Computed values

Formula & Space group & Method & Lowest optical phonon at the zone centre (negative if imaginary) [cm⁻¹] \\
\hline
Ag$_2$PtPd & P4/mmm & MACE-MPA-0 (machine-learned potential) & 66.14 \\